First-principles data

| compound | symmetry | case | experiment | theory | remark | result |
|---|---|---|---|---|---|---|
| SrMg2CuGa | I4mm | - | - | PET-OMAD-S (machine-learned potential) | - | C44 22.74 GPa; VRH Poisson's ratio 0.330; longitudinal sound speed in the polycrystalline material 3.956 km s⁻¹; vt (polycrystal) 1.991 km s⁻¹; ΘD (elastic) 235.0 K |
| hexagonal Pd2Ge | - | +3% isotropic strain within the (0001) plane | - | SevenNet-l3i5 (machine-learned potential) | - | lowest q = 0 optical phonon frequency ν_opt (minus sign if imaginary) 36.47 cm⁻¹ |
| TiCuAl | Imma | - | - | DFT-LDA | - | mean density of states in a window of roughly ±0.2 eV centred on EF 1.043 states/eV per atom; spin polarization around the Fermi energy -13.90 %; largest on-site spin moment 0.502 Bohr magnetons |
| Sn7C | Pmm2 | under uniaxial strain of +1.5% in the [001] direction | - | GGA-PBEsol | without LO-TO splitting | highest Γ-point phonon frequency 485 cm⁻¹ |
| R-Nb2O5 | - | strained +5.4% in shear between [010] and [001] | unstrained Nb2O5 (B, C2/c): refractive index = 2.64 (at 632.8 nm) | GGA-PBEsol | - | lowest q = 0 optical phonon frequency ν_opt (minus sign if imaginary) 118.5 cm⁻¹; orientationally averaged electronic relative permittivity εr,∞ 5.251; polarization-averaged long-wavelength refractive index 2.292 |
| RbBrF2 | P6_3/mmc | strained +1.5% in shear between [0001] and [1-100] | - | HSE06+BSE | - | EB of the lowest-lying direct exciton 3.674 eV; lowest dipole-allowed exciton energy 3.072 eV |
| Ti3VC2 | R-3m | - | - | GGA-PBEsol | - | bulk elastic modulus 162 GPa |
| CaLuNO | Pmma | - | - | rev-vdW-DF2 | - | calculated band gap 1.4 eV |
| Mg2AsH | R-3m | - | - | HSE06+BSE | - | index of refraction at 589 nm (excitons included) 2.888 |
| ZrPd6In | P4/mmm | - | - | GGA-PBEsol | - | lowest q = 0 optical phonon frequency ν_opt (minus sign if imaginary) 102.0 cm⁻¹; phonon-limited basal-plane resistivity at 300 K 10.54 μΩ-cm; ρc (phonon-limited, 300 K) 17.86 μΩ-cm; λ 0.164; average distance an electron travels between collisions at 300 K 26.56 nm |
| PtAu3 | Pmm2 | - | - | GGA-PBEsol | - | calculated band gap 0.0 eV |
| RbCd4P2Bi | R-3m | - | - | r²SCAN | - | mean density of states in a window of roughly ±0.2 eV centred on EF 0.092 states/eV per atom |
| K3VSe4 | I-43m | - | - | PET-OMat-S (machine-learned potential) | - | formation enthalpy -1.0 eV per atom |
| Mg2Si2PSbAs2 | C2 | +1.5% isotropic strain within the (001) plane | - | DFT-LDA | - | calculated minimum direct energy gap 0.954 eV |
| Hf2NbZn | P4/mmm | - | - | HSE | - | calculated band gap 0.0 eV |
| Cs3Cl2Br | P-3m1 | - | - | HSE06+BSE | - | EB of the lowest-lying direct exciton 1.006 eV; lowest dipole-allowed exciton energy 4.665 eV; index of refraction at 589 nm (excitons included) 1.735 |
| Co2SbAsS2 | P21 | +3% uniaxial strain along [001] | - | rev-vdW-DF2 | - | elastic strain energy 11.12 meV atom⁻¹; uniaxial stress (+ tensile, − compressive) 7.584 GPa |
| GaAl4N5 | I4/m | under uniaxial strain of +0.5% in the [001] direction | - | DD-r2SCANH | - | calculated minimum direct energy gap 5.883 eV |
| InAs | Cmc2_1 | - | - | r²SCAN | - | ω_max(Γ) of the simulation cell 213.7 cm⁻¹ |
| HgAlSI | P3m1 | - | - | DFT-LDA | - | C13 10.87 GPa; C33 35.11 GPa; C44 7.07 GPa; VRH Poisson's ratio 0.283; longitudinal sound speed in the polycrystalline material 2.812 km s⁻¹; vt (polycrystal) 1.548 km s⁻¹ |
| CaTi2Pt2 | I4/mmm | keeping the CaZr2Pt2 lattice | - | PET-OMat-S (machine-learned potential) | without LO-TO splitting | highest Γ-point phonon frequency 226 cm⁻¹ |
| LaNbO4 | I4_1/amd | - | - | GGA-PBEsol | - | formation enthalpy -3.2 eV per atom |
| Sr2BiSbO6 | R-3 | at 4 GPa | - | r²SCAN | - | lowest q = 0 optical phonon frequency ν_opt (minus sign if imaginary) 66.29 cm⁻¹; orientationally averaged electronic relative permittivity εr,∞ 4.566; polarization-averaged long-wavelength refractive index 2.137; birefringence Δn (ne − no) -0.084 |
| BaCu2 | P6/mmm | - | - | PET-OMat-S (machine-learned potential) | - | lowest q = 0 optical phonon frequency ν_opt (minus sign if imaginary) 100.8 cm⁻¹ |
| Pb2ZrNbO6 | R3m | - | - | rSCAN | - | average volume per atom 14 Å^3/atom |
| MoNi6Zn | P4/mmm | - | - | MACE-MPA-0 (machine-learned potential) | - | Hill shear modulus 94.32 GPa; E_Hill 243.2 GPa; C11 278.4 GPa; C12 152.4 GPa; C13 145.7 GPa; C33 287.9 GPa |
| CuInSiSe4 | I-4 | - | - | r²SCAN | - | average electron effective mass 0.19 m_0 |
| In4AlAs3Sb2 | Imm2 | - | - | PET-OMat-S (machine-learned potential) | - | formation enthalpy -0.2 eV per atom |
| Ta3TeS | Cmcm | - | - | r2SCAN+D3(BJ) | - | ρ_calc 11.32 g cm⁻³; ⟨dNN⟩ 2.618 Å; cell parameter a 4.737 Å; cell parameter along the b axis 18.28 Å; unit cell dimension c 4.763 Å; mean interatomic distance between tellurium and its 5 nearest neighbouring atoms 2.935 Å |
| AuCu2SiS4 | I-42m | - | - | PET-MAD-S 1.6 (machine-learned potential) | - | Hill shear modulus 23.37 GPa; E_Hill 64.03 GPa; C11 103.1 GPa; C12 81.77 GPa; C13 69.50 GPa; C33 96.21 GPa |
| Ca2Al3InO8 | Pm | - | - | HSE | - | vt (polycrystal) 4.225 km s⁻¹; ΘD (elastic) 626.1 K |
| TiSiC2 | R3m | +2% biaxial (0001) strain at constant perpendicular cell length | - | r²SCAN | - | elastic strain energy 13.14 meV atom⁻¹; avg. in-plane stress (+ = tension) 8.614 GPa |